{"compound": "Co2Al2Si", "space_group": "P-3m1", "system": "(01-11) surface, ending in Al over Co", "method": "r²SCAN", "tensile surface stress averaged over directions [N/m]": 1.9}
{"compound": "Bi1 Co1 La4 Sn1", "space_group": "Cmcm", "system": "(1 1 0) slab, outermost layer Sn, subsurface La and, on the other side, outermost layer Co, subsurface Bi", "method": "r²SCAN", "mean surface energy [J/m²]": 0.79, "mean tensile surface stress averaged over directions [N/m]": 0.5}
{"compound": "SrLaAgSe2S", "space_group": "Cmcm", "system": "Li on Sr's site", "method": "r²SCAN+rVV10 with HSE06 band edges", "remark": "further charges may be stable", "transition level above valence band (0/-1) [eV]": 0.28, "transition level below conduction band (0/-1) [eV]": 2.03}
{"compound": "RuSi1−xGex (x = 0.75)", "space_group": "P213", "system": "random solid solution", "method": "HSE06", "calculated least direct gap [eV]": 0.74, "calculated gap bowing [eV]": 0.16}
{"compound": "Cd1 Mg2 O3", "space_group": "P-3m1", "system": "oxygen self-interstitial, in the growth regime where the defect forms most readily", "method": "r²SCAN with HSE06 band edges", "formation energy with Fermi level in mid gap [eV]": 2.86}
{"compound": "Pb2Ti4O9F2", "space_group": "C2/m", "system": "(110) surface, ending in Pb over O", "method": "r²SCAN", "tensile surface stress averaged over directions [N/m]": 1.0}
{"compound": "δ-tungsten mononitride", "space_group": "P-6m2", "system": "dilute In impurity", "method": "r²SCAN", "remark": "it replaces W; with a chemical potential of 0.0 eV for the replaced atom", "heat of solution from its element [eV]": 1.34}
{"compound": "Li2Cu2TeO6", "space_group": "C2/m", "system": "(001) surface, ending in half a plane of Li over 2 O, pattern: 1 of 2 that end so", "method": "r²SCAN", "tensile surface stress averaged over directions [N/m]": -0.3}
{"compound": "Al2 S6 Si1 Sr1", "space_group": "C2/c", "system": "(0 2 1) slab, outermost layer Al, subsurface AlS4, from the bulk band edges", "method": "r²SCAN+rVV10", "electron affinity [eV]": 3.25}
{"compound": "TiF4", "space_group": "Pnma", "system": "interstitial Li", "method": "HSE06", "transition level above valence band (+1/0) [eV]": 5.93, "transition level below conduction band (+1/0) [eV]": 0.53}
{"compound": "O6 Sc1 Y3", "space_group": "R-3", "system": "(10-11) slab, outermost layer half a layer of Y, subsurface O and O, from the bulk band edges", "method": "HSE06", "ionization potential [eV]": 6.12}
{"compound": "Cl2 O7 Pr2 Ta2", "space_group": "C2/m", "system": "(4 0 -1) slab, outermost layer Cl, subsurface O, from the bulk band edges", "method": "HSE06", "remark": "4f levels left out", "electron affinity [eV]": 3.42}
{"compound": "Cu3 In4 N5 Sr8", "space_group": "Immm", "method": "r²SCAN", "nearest neighbours (Cu–N) [Å]": 1.87, "nearest neighbours (Sr–N) [Å]": 2.52, "nearest neighbours (In–In) [Å]": 3.09}
{"compound": "As2 Sn2 Te5", "space_group": "P-3m1", "system": "arsenic vacancy", "method": "r²SCAN+rVV10 with HSE06 band edges", "remark": "Its formation energy is below zero at every Fermi level, so either the crystal takes up this defect in bulk, or a competing phase that would limit it isn't listed", "transition level above valence band (0/-1) [eV]": 0.00, "transition level below conduction band (0/-1) [eV]": 0.29, "transition level above valence band (-1/-2) [eV]": 0.00, "transition level below conduction band (-1/-2) [eV]": 0.29, "transition level above valence band (-2/-3) [eV]": 0.01, "transition level below conduction band (-2/-3) [eV]": 0.28}
{"compound": "Cu2Cd0.917Zn0.083GeSe4", "space_group": "I-42m", "system": "random solid solution", "method": "HSE06", "calculated band gap with spin-orbit coupling [eV]": 0.80, "calculated gap bowing [eV]": -0.02}
{"compound": "beta-gallia", "system": "calcium atom occupying a gallium lattice site next to an indium atom occupying a gallium lattice site", "method": "r²SCAN", "binding energy (positive if they attract) (Ca_Ga(0) + In_Ga(0) → Ca_Ga–In_Ga(0)) [eV]": 0.01, "binding energy (positive if they attract) (Ca_Ga(-1) + In_Ga(0) → Ca_Ga–In_Ga(-1)) [eV]": 0.02}
{"compound": "Cr1 Nb1 O6 Sr2", "space_group": "Fm-3m", "system": "(1 1 1) slab, outermost layer half a layer of Cr, subsurface SrO3", "method": "r²SCAN+U", "empty surface states below conduction bottom [eV]": 0.39, "tensile surface stress averaged over directions [N/m]": -1.5}
{"compound": "F6 Pd1 Rb2", "space_group": "Fm-3m", "system": "hydrogen interstitial", "method": "r²SCAN with HSE06 band edges", "transition level above valence band (+1/0) [eV]": 2.37, "transition level below conduction band (+1/0) [eV]": 2.24, "transition level above valence band (0/-1) [eV]": 3.70, "transition level below conduction band (0/-1) [eV]": 0.91}
{"compound": "chalcopyrite CGSe", "system": "copper vacancy", "method": "HSE06", "transition level above valence band (0/-1) [eV]": 0.05, "transition level below conduction band (0/-1) [eV]": 1.37}
{"compound": "Ni16 Si7 V6", "space_group": "Fm-3m", "system": "(1 0 0) slab, outermost layer V, subsurface 4 Ni", "method": "r²SCAN", "work function [eV]": 4.62}
{"compound": "LaPd4Pt2", "space_group": "I4/mmm", "system": "(101) surface, ending in 2 Pd over Pt", "method": "r²SCAN", "outer atoms move out from slab middle (Pd) [Å]": -0.07}
{"compound": "breyite (monocalcium silicate)", "space_group": "P-1", "system": "calcium vacancy, Wyckoff site 2i, x = 0.41, y = 0.77, z = 0.35", "method": "HSE06", "transition level above valence band (-1/-2) [eV]": 1.49, "transition level below conduction band (-1/-2) [eV]": 5.11}
{"compound": "Ag2 B2 S1 Se3", "space_group": "C2", "system": "(2 1 0) slab, outermost layer S, subsurface Ag, from the bulk band edges", "method": "r²SCAN", "ionization potential [eV]": 5.53}
{"compound": "Hf1 Pd1 Sb1", "space_group": "Pnma", "system": "dilute Mn impurity", "method": "r²SCAN", "remark": "it replaces Pd; with a chemical potential of -0.97 eV for the replaced atom", "heat of solution from its element [eV]": -0.01}